Simulation summary

With r2SCAN, with independent particles, we obtain for tetragonal Mg2Sc2Zr (#139) a thin-film extinction coefficient (k) at λ = 193 nm of 1.83 and a thin-film refractive index (n) at λ = 193 nm of 0.66.
With HSE06, we obtain for monoclinic Ag2In2S3Se (#5) a net magnetic moment μ of 0.00 μ_B/atom.
Calculations on CsAg5Te4 (P2/c) with r²SCAN yield a bulk modulus of 31 GPa.
Calculations on rhombohedral GaS (#160) with r²SCAN yield a net magnetic moment μ of 0.00 μ_B/atom.
Calculations on orthorhombic AlMnTh (#74) with r2SCAN+rVV10 yield a net magnetic moment μ of 0.00 μ_B/atom.
With phonons at Γ and the response to a field (r2SCAN), we obtain for triclinic Cu2S2Se2SiZn (#1) (temperature: 600, bands: hse06, carriers: holes, doping: 19) a static dielectric constant ε_s (AMSET input) of 9.7 and a polar phonon effective energy ħω_eff of 35 meV.
Calculations on hexagonal NbSn2 (#180) with isotropic Eliashberg theory in r2SCAN yield an isotropic Eliashberg T_c (r2SCAN) of 4.7 K. In the lab, NbSn2 (Fddd) shows a superconducting temperature of 2.6 K.
Calculations on tetragonal Ag2SnTe4Zn (#82) with r2SCAN+rVV10 yield a shear modulus of elasticity of 15 GPa and a modulus of elasticity of 41 GPa.
Calculations on the (120) surface plane of orthorhombic Dy11In9Ni4 (#65) (NM calculation) with r²SCAN yield a surface energy γ of 1.20 J m⁻².
Calculations on the (221) surface of K2S3 (Cmc21) with r2SCAN+rVV10 yield a surface energy γ of 0.33 J m⁻².
With r2SCAN+D4, we obtain for rhombohedral As2STe2 (#166) a bulk modulus of 35 GPa.
Calculations on tetragonal N5TaTi4 (#87) with r²SCAN yield a V/N of 9.7 Å³/atom.
With r²SCAN, we obtain for triclinic Na2O13Si5Sr2 (#2) a V/N of 13.6 Å³/atom.
With r2SCAN+rVV10, we obtain for monoclinic CFe2Ho2Si2 (#12) a formation energy of -0.65 eV per atom.
With r2SCAN+U, we obtain for orthorhombic Ni11O13Zn2 (#71) a V/N of 9.2 Å³/atom.
Calculations on monoclinic GaKNa2S3 (#14) with HSE06 yield a calculated electronic band gap of 3.97 eV.
With r2SCAN, for the best-conducting or the mean polarisation, we obtain for hexagonal Bi2CaIn2 (#194) a photon energy at which the interband ε_2 reaches 1 for the best-conducting or the mean polarization of 0.45 eV.
With r²SCAN, we obtain for Y2Ni5Zn12 (R-3m) a shear modulus of elasticity of 54 GPa and a modulus of elasticity of 141 GPa.
With r²SCAN, we obtain for CaZrN2 (R-3m) a r2SCAN phonon thermal conductivity in the a direction at 300 K from Boltzmann transport theory of 14.70 W/m-K, a κ_L along b at 300 K (r2SCAN, phonon BTE) of 14.70 W/m-K, a lattice thermal conductivity κ_L in the c direction at 300 K from the phonon BTE with the r2SCAN functional of 8.65 W/m-K, a phonon mean free path at 50% cumulative lattice thermal conductivity at 300 K (BTE, r2SCAN) of 21.0 nm, an average lattice thermal conductivity κ_L at 300 K without isotope scattering (Boltzmann transport equation, r2SCAN) of 13.00 W/m-K and a Γ_4ph/Γ_total of heat-carrying phonons at 300 K (r2SCAN, BTE) of 8.2 %.
Calculations on triclinic Li3O10Ti2V3 (#2) with r2SCAN+U yield a shear modulus of elasticity of 67 GPa and a modulus of elasticity of 163 GPa.
Calculations on the (10-11) surface plane of hexagonal GaNZr2 (#194) with r²SCAN yield an electron work function of 3.78 eV.
Calculations on LaMg4Cu (P-62m) with anisotropic Eliashberg theory in r2SCAN yield an anisotropic Eliashberg Tc with the r2SCAN functional (incl. SOC correction, if any) of 0.0 K.
Calculations on monoclinic Li2Te3Th (#12) with r2SCANh yield a net magnetic moment μ of 0.00 μ_B/atom.
Calculations on the (10-12) surface plane of hexagonal B4CrV (#191) with r²SCAN yield an electron work function of 4.84 eV.